{"formula": "Si3N4 on polar-face GaN", "case": "Ga atom (bonded to 3 N at 1.87 to 1.89 Å; 2.7 Å from the defect's centre; 1.1 Å into the GaN from the interface at the Ga face (0001) of GaN) at an N vacancy (charge +1; 1.5 Å into the amorphous Si3N4 from the interface at the Ga face (0001) of GaN) in a stack", "xc": "HSE06", "remark": "one small model of the interface; a bond of the stack has broken", "intrinsic-atomic-orbital (IAO) charge of Ga (ground state) [e]": 0.93}